DFT results

Formula  Space group  System  lab value  Theory  Remark  Result
Zn3GaS4Cl  P-4  -  -  HSE06  -  calculated band gap 3.1 eV
Ba4Zr4O11  P4/mmm  -  -  r2SCAN  -  density 6.09 g cm⁻³; energy above the convex hull of competing phases 34 meV per atom; cohesive energy 6.71 eV/atom; DOS(EF) 0.13 per eV per atom
Be9C3N2  Immm  -  -  r2SCAN  -  ΔEf -0.6 eV/atom
TbP (terbium phosphide)  Fm-3m  -  -  r2SCAN  4f moments left out  net magnetization 0.0 μ_B/atom
CrZr3N6 (chromium zirconium nitride)  Cmc21  -  -  r2SCAN  -  cell volume per atom 12 Å³/atom
CuAlS2 (copper aluminum sulfide)  Pna21  (010) surface plane  -  r²SCAN+rVV10  -  γ_surf 0.8 J/m^2
TlBa2F7  P212121  interstitial Ag  -  r2SCAN  -  Ag binding energy (one added atom) -1.32 eV; ΔV on adding one Ag atom 11.8 Å^3; change in the cell's net magnetic moment due to a single silver interstitial 1 μ_B
Rb2CO3  P21/c  -  formation enthalpy = -1136 kJ/mol (298 K)  r²SCAN+rVV10  -  ΔEf -1.9 eV/atom